Within HSE06, H on Te's site in rhombohedral Bi2Te3 in R-3m (on the 6c site with 3 Bi + 2 Te neighbours at a mean 3.36 Å) is found to have a shortest H–Bi separation, defect charge +1 of 1.88 Å, a H off-site displacement, q = +1 of 1.15 Å, a shortest H–Bi separation, defect charge -3 of 1.82 Å and a H off-site displacement, q = -3 of 1.51 Å.